DFT results

the fcc Ir(111) / 7 atomic planes of Ti-terminated rock-salt TiN(111) / fcc Ir(111) junction, listed from the bottom up, matched at 16:13:16 surface cells, strained by up to 0.5%, each crystal's close-packed rows turned from the last one's by 14° then 14°, the two leads twinned
functional: DFT (r2SCAN)
remark: an idealized interface
net Bader charge of the lower Ir normalized to interface area: -8.2 e/nm²
TiN net Bader charge per unit interface area: 16.5 e/nm²
net Bader charge per unit area of the upper Ir: -8.2 e/nm²